DFT results

formula	symmetry	method	result
chalcopyrite NaPN<sub>2</sub>(110)	I-42d	DFT (r2SCAN)	surface energy per unit area 1.55 J/m²
cubic Ra<sub>2</sub>YTaO<sub>6</sub>	Fm-3m	DFT (r2SCAN)	theoretical density 8.73 g/cc; energy relative to competing phases -91 meV per atom; cohesive energy 6.62 eV atom⁻¹